Calculated properties

| crystal | symmetry | case | functional | remark | result |
|---|---|---|---|---|---|
| thermal TiSi2 ALD (first pulse: TiCl4, second pulse: Si3H8, substrate: Si-terminated TiSi2(111), Strukturbericht C54) | - | doses: 10 Pa for 2 s then 100 Pa for 10 s, with 5 s purges | a mean-field microkinetic model on r2SCAN+rVV10//rev-vdW-DF2 (worse than guessing on published processes) | this model missed its lab check; saturation is unsure, as dense layers rebuild the surface; no growth of TiSi2; that may be false, as this functional puts deposition too far uphill | net Si GPC at 100 °C 0.00 atoms/nm²; net Ti GPC at 100 °C 0.00 atoms/nm²; net Si GPC at 200 °C 0.00 atoms/nm²; net Ti GPC at 200 °C 0.00 atoms/nm²; net Si GPC at 300 °C 0.020 atoms/nm²; net Ti GPC at 300 °C 0.010 atoms/nm² |
| FeH(CO)⁺ + CO dissociation channel of isolated FeH(CO)2⁺ | - | - | ωB97M-V//ωB97X-D3(BJ) | not checked against measurements; a ground state's spin is unsure; a structure keeps a stray imaginary mode | energy of dissociation at 0 K 0.99 eV |
| amorphous WO3 with 4.1 × 10¹⁴ OH/cm² (model of W native oxide) | - | reaction O-H* + Hf(NMe2)4 → O-Hf(NMe2)3* + HNMe2 (with further changes of bonds; Hf(NMe2)4 = tetrakis(dimethylamido)hafnium), A = 1.46 nm² per cell | r2SCAN+rVV10 | not checked against measurements; includes a surface proton's move; one patch of a glass that a learned potential made; other bonds change too | reaction energy from the separated reactants to the separated products -3.49 eV |
| solid Sn(C7H15N2O)2 (C7H15N2O has SMILES CN(C)C([O-])=NC(C)(C)C) | - | molecular solid, P-1, 2 f.u. per primitive cell | rev-vdW-DF2 | - | calculated density 1.503 g/cm^3; lowest non-acoustic phonon frequency at the Gamma point 35 cm-1 |
| single Co adatom on the Cu_0.75Ni_0.25 top layer of Cu(100) | - | - | RPBE | not checked against measurements; the added element's arrangement is assumed | lowest hopping diffusion barrier 0.800 eV; adatom–surface atom exchange barrier, E_ex 0.744 eV |
| gas-phase ion-pair formation e⁻ + Co(NH2)(chd) → Co(chd)⁺ + NH2⁻ + e⁻ | - | chd: 1,3-cyclohexadiene | B2GP-PLYP-D3(BJ)//ωB97X-D3(BJ) | not checked against measurements; a ground state's spin is unsure; spin-contaminated | 0 K thermochemical limit for the reaction 8.03 eV |
| amorphous Al2O3 with 7.2 OH/nm² | - | reaction O-H* + Ru(cymene)(chd) → O-Ru(cymene)(chd·H)* (Ru(cymene)(chd) = (1,3-cyclohexadiene)(p-cymene)ruthenium), 1.11 nm² surface unit cell, gas-phase pressure of 10 Pa | transition-state theory on rev-vdW-DF2//r2SCAN+rVV10 | this method missed its lab check on sticking probabilities; a lower path may exist; crowded by its periodic images; includes a surface proton's move; one patch of a glass that a learned potential made; the saddle may be that of another motion; the slab has a lower form | Arrhenius E_a of the reaction from the adsorbed state at 250 °C 1.01 eV; log10 of the rate constant from the adsorbed state in s⁻¹ at 250 °C 1.8; log10 of the site-normalized forward reaction rate in s⁻¹ at 250 °C, treating the reaction as irreversible -3.3 |
| gas-phase dissociation InMeF⁻ → InMe + F⁻ | - | - | ωB97M-V//ωB97X-D3(BJ) | not checked against measurements | energy of dissociation at 0 K 2.22 eV |
| amorphous In-Ga-Zn-O (In:Ga:Zn = 5:1:3) | - | O atom (bonded to 4 Zn; 3.67 Å from the defect) at interstitial H (charge -1; as a hydroxyl; nearest metals Zn at 2.4 Å, Zn at 2.5 Å, In at 2.5 Å, In at 2.9 Å and In at 3.3 Å) | LAK on r2SCAN geometries | such values missed their lab check; a learned potential made the glass; it may ionize in a larger cell; metals trap two of the electrons, and in HSE06 such forms are almost never as stable as charge +1; includes a lasting rearrangement of the glass | ¹⁷O quadrupolar coupling constant C_Q 1.61 MHz |
| isolated Sb atom on a suspended pristine GaSe monolayer | - | as-landed position, N_sheet = 64 with PBC | r2SCAN+rVV10 | - | highest occupied level relative to vacuum on the atom side -5.48 eV; lowest unoccupied molecular orbital (LUMO) energy with respect to the vacuum on the atom's side of the sheet -3.61 eV |
| clean (100) facet of MgO | - | etch step CH3Cl(g) → CH3 (on 1 O) + Cl (on 1 Mg) (CH3Cl breaking its C-Cl bond), simulation cell of 1.41 nm² | r2SCAN+rVV10 | - | ZPE correction to the activation energy from the adsorbed state -0.03 eV; ZPE(TS) − ZPE(separated reactants) -0.02 eV; zero-point energy correction to the adsorption energy prior to reaction 0.02 eV; zero-point energy correction to the reaction energy relative to the separated reactants 0.05 eV |
| transfer of the cyclo-C(CH2)CHCHCHCH ligand from the Ir adatom of Ir(cyclo-C(CH2)CHCHCHCH)* to the Ir(211) surface | - | - | RPBE//rev-vdW-DF2 | - | barrier height from the adsorbed reactant to the transition state 1.22 eV |
| enargite-type Cu3SbS4 | - | r2SCAN-relaxed structure, c < b < a | LAK | its Fermi surface is small, so slight doping could change this greatly; it has a gap, or nearly one, in some functional, so may be no metal | Sharvin conductance per unit area through the (001) plane 0.00160 ×10¹⁵ S/m²; Sharvin conductance per unit area through the (100) plane 0.00193 ×10¹⁵ S/m²; Sharvin conductance per unit area through the (010) plane 0.00169 ×10¹⁵ S/m²; Sharvin conductance per unit area through the (110) plane 0.00181 ×10¹⁵ S/m²; Sharvin conductance per unit area through the (101) plane 0.00171 ×10¹⁵ S/m²; Sharvin conductance per unit area through the (011) plane 0.00163 ×10¹⁵ S/m² |
| amorphous SiOₓ with x = 1.75 (modelled as Si40O70) | - | reaction Si-Si + H2O → Si-OH + H-Si of one molecule with one Si-Si bond, at one 2.32 Å bond picked for a low transition state and as typical, with the attacked Si bonded to 3 O and 1 Si, and the leaving Si to 3 O and 1 Si at angles of 103°, 111° and 119° to the bond, with the molecule beside it, before it reacts | r2SCAN+rVV10 | the glass is a bond-switching model | partial charge of the attacked silicon from Bader analysis 2.66 e; net atomic charge of the leaving Si from Bader analysis 2.27 e; partial charge (Bader) on the molecule's O -1.26 e; net atomic charge of the transferred H from Bader analysis 0.64 e |
| 4H-SiC | - | nearest-neighbor F(i)–N(C) pair, 4H polytype, charge +1, spin 1/2, on the quasi-cubic site of C, about Cs symmetry, nucleus: F with 2 Si at 1.63 to 2.00 Å, part of the defect, 1.95 Å from the atom with the most spin | HSE06 hybrid DFT | this charge is never the stable one; in a test radical the isotropic part was over 25% off the all-electron value | smallest-magnitude principal value of the ¹⁹F hyperfine tensor 372 MHz; ¹⁹F principal hyperfine coupling constant (intermediate in magnitude) 374 MHz; largest-magnitude ¹⁹F HFC tensor principal component 868 MHz; core-polarization contribution to the isotropic ¹⁹F hyperfine constant -108 MHz |
| bare RuAl(110) | - | C atom (bonded to 3 H and C; one of 3 alike) of intact adsorbed tBuNH2, coverage 1.00 per nm² | RPBE ΔSCF on r2SCAN+rVV10 geometries | its lab check passed, but had no case like this | binding energy of the C 1s photoemission line (zero at the Fermi level, calibrated using one measured line) 284.75 eV |
| ordered Hf0.5Zr0.5O2 | P-1 | P(i), ordered alloy, chemical potentials referenced to the elemental phases | HSE06 hybrid DFT | a lower state may be missing; not checked against measurements | ΔH_f (E_F = E_VBM + E_g/2) 1.75 eV; equilibrium charge state for a mid-gap Fermi level 3 e; formation energy (charge +3, Fermi level at VBM) -6.43 eV; formation energy (charge +1, Fermi level at VBM) 0.80 eV; formation energy (charge -1, Fermi level at VBM) 9.14 eV; formation energy (charge -3, Fermi level at VBM) 18.12 eV |
| aminated monoclinic-phase HfO2(001) whose surface holds 3.8 bridging NH2 and 3.8 bridging OH per nm² | - | etch step *Hf + *NH2 + HCl(g) + H2O(g) → *Hf-Cl + H2O(g) + NH3(g) (HCl turning NH2 into NH3, with H2O as the proton's relay), surface area of 1.06 nm² per cell | transition-state theory on r2SCAN+rVV10 | not checked against measurements; a barrierless path may exist; a lower path may exist; the barrier may be largely the molecule's release from another site; the products lie above the transition state; the surface is metastable, as it has a lower form | lg(k/s⁻¹) at 25 °C, reactant already adsorbed 5.5; lg(k/s⁻¹) at 250 °C, reactant already adsorbed 8.5; lg(k/s⁻¹) at 600 °C, reactant already adsorbed 10.0 |
| gaseous P(nPr)Cl2 | - | - | PBE0-D3(BJ) | - | coordination bond length P-C, central atom to ligand 1.833 Å; coordination bond length P-Cl, central atom to ligand 2.061 Å; intrinsic atomic orbital partial charge on the central phosphorus 0.67 e; Q_Bader of the central P 1.58 e |
| (101)-oriented α-cristobalite SiO2 with a single-silanol surface concentration of 4.9 × 10¹⁴ cm⁻² | - | surface O atom (bonded to Si, and to Hf of the adsorbate; 0.3 Å below the adsorbate-free surface's top heavy atom) beside the adsorbed product of the step Hf-O-H* + SiH(NMe2)3 → Hf-O-SiH(NMe2)2* + HNMe2 (earlier: HfCl4 binds at O-H and loses Cl as HCl, then H2O replaces the grafted group's Cl with OH, releasing HCl (three times)), 0.61 nm⁻² coverage | r2SCAN on r2SCAN+rVV10 geometries | the product may have lower forms | ground-state q_Bader(O) -1.46 e; net Bader charge of the core-ionized oxygen atom, core-hole charge included -0.83 e |
| pair of neutral Cs and Pt atoms in vacuum | - | minimum-energy electronic state among those found | scalar-relativistic r2SCAN | - | ΔE from the lowest to the next-lowest electronic configuration found at R = 0.4 Å 0.38 eV; ΔE from the lowest to the next-lowest electronic configuration found at R = 0.45 Å 0.34 eV; ΔE from the lowest to the next-lowest electronic configuration found at R = 0.5 Å 0.70 eV; ΔE from the lowest to the next-lowest electronic configuration found at R = 0.6 Å 0.02 eV; ΔE from the lowest to the next-lowest electronic configuration found at R = 0.8 Å 0.32 eV; ΔE from the lowest to the next-lowest electronic configuration found at R = 0.9 Å 0.49 eV |
| gas-phase negative-ion formation process MoF + e⁻ → F⁻ + Mo | - | - | CCSD(T)//ωB97X-D3(BJ) | not checked against measurements | 0 K thermochemical limit for the reaction 1.42 eV |
| clean tungsten (110) surface | - | reaction Mo(CO)6 → Mo(CO)5* + CO* at a full inhibitor layer of aniline (bound by aniline → C6H6N* + ½ H2; 2.0 per nm²), 1.48 nm² surface unit cell, gas-phase pressure of 10 Pa | transition-state theory on rev-vdW-DF2//r2SCAN+rVV10 | not checked against measurements; an upper limit; other bonds change too; with estimated vibrations | log10(net TOF / s⁻¹) at 150 °C, without competing reactions 4.2; log10(net TOF / s⁻¹) at 250 °C, without competing reactions 4.2; log10(net TOF / s⁻¹) at 350 °C, without competing reactions 4.1 |
| glassy HfSiO4 | - | reaction Si-O + H2 → Si-H + H-O of one molecule with one Si-O bond, representative scissile bond of 1.62 Å, attacked Si center 4-fold coordinated by O, departing O 2-fold by Si with a bond angle of 133° | PBE0-D3(BJ) on r2SCAN+rVV10 geometries | the same calculation in r2SCAN+rVV10 missed its lab check on reaction energies; a learned potential made the glass; other bonds change too; the search is unsure in glasses with a metal | product-state energy with the free molecule plus empty glass as the zero of energy (negative = more stable) 1.22 eV |
| structurally rearranged OH-functionalized amorphous InGaZnO4 surface following OH-to-Cl ligand exchange at 5.2 nm⁻² | - | surface area of 1.16 nm² per cell | RPBE//r2SCAN+rVV10 | a rebuilt layer, which a real surface needn't reach; one patch of a glass that a learned potential made | change in vacuum level on surface modification, aligned to the potential in the slab interior 1.04 eV |
| NiSi | Pnma | randomly distributed N interstitials, c = 3.1/100 per lattice site, no phonons, direction-averaged | LDA + Kubo-Greenwood on PBEsol geometries | not checked against measurements; over 15% unsure, as the sampled cells differ; a cell changed shape, which a film might not allow | residual (zero-temperature) resistivity 61.1 μΩ·cm; residual electrical resistivity normalized by defect concentration 20 μΩ cm per % of sites |
| water-induced Si–O bond scission in aqueous Si(OSiH3)3-OH (a molecular model of SiO2) | - | microsolvated by 3 additional waters, in pure water, associative channel | ωB97M-V/SMD//B3LYP-D4 | this method missed its lab check; in ωB97M-V/SMD it lies below a neighboring minimum, so is no barrier from that side | free energy of the Si–O bond-forming transition state TS1 relative to the isolated reactants at 25 °C 53.6 kJ mol⁻¹; Gibbs energy ΔG of transition state 2 (transfer of hydrogen) relative to the infinitely separated reactants at 25 °C 77.8 kJ mol⁻¹; relative Gibbs energy of the third transition state (hydrogen transfer, 25 °C, separated reactants = 0) 75.7 kJ mol⁻¹; fourth transition-state free energy with respect to infinitely separated reactants (silicon–oxygen bond cleavage, 25 °C) 48.7 kJ mol⁻¹ |
| Rh | Fm-3m | unsupported Ø 0.83 nm nanowire with [100] axial orientation, made, 15 atoms/cell | PBEsol on rescaled r2SCAN geometries | this method missed its lab check on elements' work functions | WF 4.64 eV |
| an antiparallel bilayer of HfSe2 sliding from AbC AcB to AbC BaC stacking | - | at +2% biaxial strain, sites lettered from the bottom, anions in capitals | rev-vdW-DF2 | not checked against measurements | a (fixed at the monolayer value for the given strain) 3.809 Å; change in the electrostatic potential step (top vacuum minus bottom vacuum) -128.6 mV; reversible 2D polarisation P_⊥ (half the absolute change in perpendicular dipole moment per unit area) 0.569 pC/m; C11 component of the monolayer's 2D stiffness tensor 64.0 N/m; C12 component of the monolayer's 2D stiffness tensor 9.2 N/m |
| aqueous-phase hydrolysis of the Si-O linkage by H3O⁺ in the Si(OH)2F-OSiH3 cluster representing SiO2 | - | 2 additional explicit water molecules, 1 M etchant, associative pathway, not the lowest path found | PBE0-D3(BJ)/SMD//B3LYP-D4 | this method missed its lab check; the vibrations don't confirm a saddle; probably too high, as the hydronium must stay beside the bond | Gibbs free energy barrier at 25 °C (largest rise from the reactants or any preceding minimum) 81.8 kJ mol⁻¹ |
| gas-phase reaction Li(hfac) → Li + hfac | - | hfac: hexafluoroacetylacetonato | a collision-limit estimate on ωB97M-V//PBE0-D3(BJ) | not checked against measurements | upper limit of log10 k∞ (k∞ in s⁻¹) at 200 °C -41.3; upper limit of log10 k∞ (k∞ in s⁻¹) at 300 °C -31.0; upper limit of log10 k∞ (k∞ in s⁻¹) at 400 °C -23.8 |
| clean molybdenum (110) surface | - | dicarbonyl(cyclopentadienyl)(ethyl)ruthenium adsorbed, A = 1.12 nm² per cell | RPBE//r2SCAN+rVV10 | not checked against measurements | ΔE_ads for the molecularly adsorbed state (negative = stable) -1.33 eV |